Computed values

When the reaction NH3(g) → NH2* + H* (dissociative adsorption; NH2 goes to the Ga atom and H to the N atom) at two bonded surface atoms (bare Ga and bare N) on clean GaN(10-10) surface with one substitutional aluminum atom at the nearest like top-layer site not directly bonded to the reacting site (1.32 nm² cell) is calculated with r2SCAN+rVV10 (remark: this method missed its lab check on barriers; a higher saddle may lie on the way), the E_TS relative to separated reactants is -0.80 eV and the E_a,rev is 1.34 eV.

We ran DD-RSH-CAM on interstitial W in zinc-blende AlAs in F-43m (remark: a lower state may be missing; a charge may not be stable; this method missed its lab check) and found that its most positive thermodynamically stable charge state is 3 e.

When the protolytic cleavage of a ligand from IrF6 by CH3CH(CH3)OH yielding Ir(CH3CH(CH3)O)F5 and HF in the gas phase is calculated with ωB97X-D3(BJ), the interatomic distance R(Ir-O) of the newly created bond in the first product is 1.84 angstrom, the Mayer bond order (MBO) of the newly formed Ir–O bond in the first product is 1.16, the Hirshfeld charge q(Ir) in the first product is 0.80 e, the length of the newly formed H–F bond in the second product is 0.93 angstrom and the Mayer bond order between the newly bonded H and F atoms in the second product is 0.97.

When the gas-phase reaction Zr(MeCp)H3 → Zr(MeCp)H2 + H is calculated with PBE0-D3(BJ), the initial-state Zr-H bond length for the ligand that is lost is 1.867 angstrom, the total Wiberg-Mayer bond order to the leaving ligand is 0.85, the reciprocal of the compliance constant of the bond that breaks is 149 N/m, the q_Bader(LG), reactant (LG = leaving group) is -0.57 e and the vertical bond dissociation energy, electronic energy only is 314 kJ mol⁻¹.

When Ti(OiPr)4 adsorbed on fluorinated monoclinic HfO2(-111), with 18.3 F per nm² (coverage 0.57 per nm², intact) is calculated with ωB97M-V//r2SCAN+rVV10 (remark: not checked against measurements; the surface is metastable, as it has a lower form; a bond of the surface opens), the adsorption energy E_ads (negative = exothermic) is -2.90 eV.

We ran rev-vdW-DF2 on CH2OH(ads) on NiSi2(111) with Si termination and found that its total net Bader charge summed over the adsorbate atoms is -0.58 e, its ΔWF on adsorption, 1.15 nm² per adsorbate is 0.10 eV and its highest unscaled harmonic adsorbate frequency ω_max is 3524 1/cm.

We ran HSE06 ΔSCF on r2SCAN+rVV10 geometries on a C atom (in C5H13O2Si; bonded to 3 H and O; one of 2 alike) of the adsorbed product of the step O-H* + Si(nPr)(OMe)3 → O-Si(nPr)(OMe)2* + MeOH on amorphous SiO2 with a surface OH density of 4.1 nm⁻² (coverage 0.69 per nm²) (remark: its lab check passed, but had no case like this; one small patch, and a learned potential made the glass; the surface is metastable, as it has a lower form; the product may have lower forms) and found that its C 1s XPS binding energy referred to the vacuum level of the surface before adsorption and calibrated to a single measured peak is 292.56 eV.

We ran ωB97M-V//r2SCAN+rVV10 on the reaction OH* + CF3COOH → O2CCF3* + H2O (surface group's replacement) on hydroxylated m-ZrO2(-111) with 4.5 bridging OH groups per nm² (1.33 nm² cell) (remark: not checked against measurements; the product isn't quite the equation's) and found that its reaction energy after desorption of the gaseous product, relative to the separated reactants is -1.01 eV, its reaction energy excluding product desorption (separated reactants to adsorbed products) is -2.00 eV and its energy cost of desorbing the gaseous product from the surface is 0.99 eV.

We ran HSE06 on r2SCAN geometries on an O atom (bonded to 1 In, 1 Ga and 2 Zn; 3.99 Å from the defect) at interstitial H (charge -1; as a hydroxyl; nearest metals In at 2.5 Å, Ga at 2.6 Å, Ga at 2.7 Å, In at 2.8 Å and Ga at 2.9 Å) in a-InGaZnO4 (remark: such values missed their lab check; a learned potential made the glass; metals trap two of the electrons, and in HSE06 such forms are almost never as stable as charge +1) and found that its ¹⁷O QCC (C_Q) is -2.76 MHz.

When an Ni adatom on a free-standing 1H-MoS2 monolayer with a single top-side S vacancy, biaxially stretched by 2% (where it lands from above) is calculated with r2SCAN+rVV10, the Q_B(Ni) is -0.01 e, the Hirshfeld-partitioned spin magnetization on Ni is 0.00 μ_B, the net spin moment is 0 μ_B and the shortest Ni–Mo interatomic distance is 2.49 angstrom.

We ran r2SCAN+rVV10//rev-vdW-DF2 on the reaction cyclo[CH2CH2CH2CH2CHCH]* → cyclo[CH2CH2CH2CHCHCH]* + H* on Cu(111) (remark: not checked against measurements) and found that its reaction energy at infinite separation of the adsorbed species is 0.32 eV.

When aqueous silicon–hydrogen bond oxidation in the SiH(SiH3)2–H cluster model of Si with HO2⁻ as the oxidant (1 further explicit water, etchant at 1 mol/L, multistep oxidation) is calculated with ωB97M-V/SMD//B3LYP-D4 (remark: this method missed its lab check; the change with temperature is unreliable; probably too high, as this functional overestimates saddles with a long O-O bond; with so few waters the separated reactants lie too high, so the etchant seems too reactive), the ΔG‡(80 °C, largest rise from reactants or any earlier minimum) is 80.8 kJ mol⁻¹ and the log10 of the Eyring rate constant per bond (s⁻¹) at 80 °C and 1 M etchant is 0.9.

When [SnCl3(OH)(H2O)2](aq) (octahedral, singlet) is calculated with B3LYP-D4/C-PCM with no outer waters, the shortest Sn–Cl bond length is 2.410 angstrom, the longest Sn–Cl bond length is 2.418 angstrom, the Sn–OH bond length is 2.012 angstrom and the r(Sn–O_water) is 2.274 angstrom.

When crystalline InAs (F-43m) containing 6.25 Bi_As impurities per hundred As sites (1.1×10²¹ cm⁻³) (periodic array of neutral dopants, at the undoped r2SCAN+rVV10 lattice, no spin-orbit coupling) is calculated with HSE06 on r2SCAN geometries (remark: not checked against measurements), the CB group velocity divided by that of the pristine host, corrected for supercell folding and taken at the level one electron per impurity atom would reach is 1.01, the conduction-band unfolding weight at the nominal Fermi energy for one electron per impurity is 95 %, the Bi character of the conduction band at the Fermi level corresponding to one electron per dopant is 2.3 % and the contribution of the replaced host atom to the conduction band before doping, at the Fermi level for one electron per dopant is 3.0 %.

When the gas-phase dissociative ionization e⁻ + SiH3(SMe) → SiH2(SMe)⁺ + H + 2 e⁻ is calculated with CCSD(T)//ωB97X-D3(BJ) (remark: not checked against measurements), the thermochemical onset at 0 K is 10.75 eV.

We ran RPBE on rescaled r2SCAN geometries on a substrate-free layer, 1.15 nm thick, parallel to the (111) plane of cubic Al in Fm-3m, cubic (5 atomic layers, with 7.3 F atoms/nm² adsorbed in an ordered layer on the top face, 300 K, current along [1-21]) (remark: not checked against measurements) and found that its ballistic conductance per unit width at E − E_F = -0.2 eV is 15.4 G₀/nm, its ballistic conductance per unit width at E − E_F = -0.1 eV is 16.2 G₀/nm, its ballistic conductance per unit width at E − E_F = +0.1 eV is 17.3 G₀/nm and its ballistic conductance per unit width at E − E_F = +0.2 eV is 17.7 G₀/nm.

When a surface Ir atom (bonded to 9 Ir, and to C of the adsorbate; 1.2 Å below the adsorbate-free surface's top heavy atom) beside intact adsorbed pyrrole on Ir(111)-(2×2)-O (θ = 1/4, fcc sites) (coverage 0.98 per nm²) is calculated with RPBE ΔSCF on r2SCAN+rVV10 geometries (remark: its lab check passed, but had no case like this; a bond of the surface opens), the binding energy of the Ir 4f7/2 photoemission line (zero at the Fermi level, calibrated using one measured line) is 60.68 eV and the XPS chemical shift of Ir 4f7/2 from the substrate component is -0.13 eV.

When polar orthorhombic (Pca21) HfO2 with Sr on 6.25% of the cation sites and compensating vacancies on 3.12% of the O sites ((001) film at -2% biaxial strain, one quasi-random Hf30Sr2O62 cell, single domain, axis 1 the long one and 3 along the polarization as counted from fluorite) is calculated with r2SCAN meta-GGA (remark: not checked against measurements), the stiffness tensor element c11 is 410 GPa, the stiffness tensor element c22 is 358 GPa, the stiffness tensor element c33 is 393 GPa, the stiffness tensor element c23 is 136 GPa, the stiffness tensor element c13 is 132 GPa and the stiffness tensor element c12 is 174 GPa.

When tetragonal Cd1 La2 Rh2 in P4/mbm, tetragonal (r2SCAN structure) is calculated with r2SCAN+SOC, the ρ₀λ product along a (constant mean free path approximation) is 28.8 ×10⁻¹⁶ Ω m², the (ρ₀λ)_c, constant mean free path is 18.7 ×10⁻¹⁶ Ω m² and the ρλ (constant λ, from direction-averaged σ) is 24.4 ×10⁻¹⁶ Ω m².

When the removal of one surface atom as AlF3(g) on AlN(10-10), with one NH2 on each top Al and one H on each top N, after adsorbing 4.3 HF per nm² (0.93 nm² cell) is calculated with HSE06//r2SCAN+rVV10 (remark: not checked against measurements; an upper bound), the energy cost of removal at the easiest site found, with any ligands abstracted from the surface is 7.82 eV.

We ran PW6B95-D3(BJ) on a saddle from the learned potential OrbMol-v2 on gas-phase Si2H6 activation by IrCl(CO)2 through oxidative addition to yield Ir(SiH3)2Cl(CO)2 (remark: not checked against measurements; DFT didn't confirm this saddle) and found that its singlet TS electronic energy with respect to the isolated reactants is -78.8 kJ mol⁻¹.

When the reaction Ge-O + H2 → Ge-H + H-O of one molecule with one Ge-O bond in amorphous GeO2 (at one 1.77 Å bond picked for a low transition state and for a low product, with the attacked Ge bonded to 4 O, and the leaving O to 2 Ge at an angle of 114° to the bond) is calculated with rev-vdW-DF2 on r2SCAN+rVV10 geometries (remark: barely checked against measurements; a learned potential made the glass; probably about 0.2 eV too low, to judge by coupled cluster on molecules; reducing the cations instead may be far more favourable), the relative TS energy ΔE_TS (w.r.t. the gas-phase reactant and guest-free glass) is 1.27 eV and the E_a (from the molecule's lowest state next to the bond) is 1.06 eV.

We ran HSE06 hybrid DFT on a Ga_Ge center in orthorhombic GeSe (remark: not checked against measurements) and found that its most positive thermodynamically stable charge state is 1 e and its lowest stable charge state is -1 e.

We ran r2SCAN+rVV10 on rescaled rev-vdW-DF2 geometries on a single Mg dopant replacing a host atom 2.2 Å under the Rh(111) surface (remark: the same calculation in rev-vdW-DF2 missed its lab check on pure metals; the slab may have a lower magnetic state) and found that its substitutional energy of Mg at the Rh site (μ_Mg and μ_Rh from the pure solids) is -1.02 eV and its E_seg (vs. equivalent site 4.3 Å deep, negative when this site is preferred) is -0.47 eV.